Calculated properties

When a V_O+2H complex in a-InGaZnO (In:Ga:Zn = 3:1:2) (avg. over sites) is calculated with HISS (remark: a learned potential made the glass; not checked against measurements), the minimum one-step diffusion barrier for H hopping between metal neighbors in the 0 charge state is 0.60 eV.